crystal; functional; remark; thermodynamic energy threshold E_thr at 0 K [eV]
gas-phase dissociative electron attachment e⁻ + W(NMe2) → W + NMe2⁻; PBE0-D3(BJ)//ωB97X-D3(BJ); "not checked against measurements; includes a large, rough spin-orbit shift; a ground state's spin is unsure"; 2.74
gas-phase dissociative electron attachment e⁻ + TiCl2(OMe)2 → TiCl(OMe)2 + Cl⁻; PBE0-D3(BJ)//ωB97X-D3(BJ); not checked against measurements; 0.58